Simulation summary

With r2SCAN with HSE06 band edges, we obtain for a B vacancy (V_B) in Ga7BN8 in Cm (under the most favorable growth conditions for the defect) a defect formation energy of the -2 charge state for EF at the valence band edge of 7.41 eV and a defect formation energy of the -3 charge state for EF at the valence band edge of 9.53 eV.

Calculations on Cl at the O position (Cl_O) in HfOS in P213 with r2SCAN with HSE06 band edges yield an unpaired electron number in the q = +1 state of 0.00 and an unpaired electron number in the q = 0 state of 1.

With r2SCAN with HSE06 band edges, we obtain for an O vacancy (V_O) in La2ScAlO6 in P21/c (at (0.19, 0.01, 0.26) on a 4e lattice site) a full width at half maximum of the emission band at 300 K for hole capture at charge +1 of 0.60 eV.

Calculations on a N vacancy (V_N) in Mg8B5N10I in Imma (on the 16j site with fractional coordinates 0.14, 0.04, 0.65) with r2SCAN with HSE06 band edges (remark: further charges may be stable) yield an unpaired electron number in the q = +1 state of 0.00 and an unpaired electron number in the q = 0 state of 1.